DFT-r2SCAN predicts that InTe (space group P6<sub>3</sub>/mmc) has a net magnetic moment μ of 0.00 μB/atom.

r2SCAN+rVV10 predicts that CsSbTeSe3 (space group P-1) has a formation energy of -0.54 eV/atom.

DFT-r2SCAN predicts that Li<sub>3</sub>La<sub>5</sub>Ti<sub>6</sub>Nb<sub>2</sub>O<sub>26</sub> (space group P2) has a V/N of 12.4 Å^3/atom.

DFT-r2SCAN predicts that Li<sub>2</sub>Ti<sub>3</sub>Pd<sub>2</sub>AuIn<sub>2</sub>Al (space group I-4m2) has a formation energy of -0.50 eV/atom.

DFT-HSE06 gives BeAsP (space group C2/c) a calculated electronic band gap of 1.16 eV.

anisotropic Eliashberg theory in r2SCAN gives Hf<sub>4</sub>TeS (space group P-3m1) a superconducting transition temperature from anisotropic Eliashberg theory with the r2SCAN functional of 0.0 K.

strained cells' levels (r2SCAN, without spin-orbit coupling) predicts that Th<sub>2</sub>Ni<sub>2</sub>InBi (space group I-42d) (temperature: 900, bands: hse06, carriers: electrons, doping: 19) has an electron DP constant of 0.9 eV.

Meep, on r2SCAN with the gap of HSE06 predicts that NiSi3P4 (space group I-42m) has a wire-grid extinction ratio (ER) at λ = 365 nm of 46.2 dB and a wire-grid polarizer transmittance at 365 nm of 61 %.

DFT-r2SCAN predicts that HfSnO<sub>4</sub> (space group C2/c) has a net magnetic moment μ of 0.00 μB/atom.

r2SCAN+rVV10 predicts that a (121) slab of TlNbI<sub>3</sub>Br<sub>2</sub>Cl (space group P1) has a surface energy σ of 0.15 J/m2.

r2SCAN+rVV10 gives a (110) slab of K<sub>2</sub>PdP<sub>2</sub> (space group Cmcm) an ionization energy of 1.78 eV.

r2SCAN+rVV10 predicts that a (11-21) slab of In<sub>2</sub>Sn (space group P-3m1) (remark: perhaps lowered by a distortion) has a surface energy σ of 0.48 J/m2.